DFT results

compound; symmetry; theory; magnetisation μ0M [T]; spin polarization P at the Fermi energy [%]
ZrNi4; Imma; r2SCAN meta-GGA; 0.021; -24
tetragonal Ba4CuZn intermetallic; P4/mmm, #123; r²SCAN+rVV10; 0.034; 4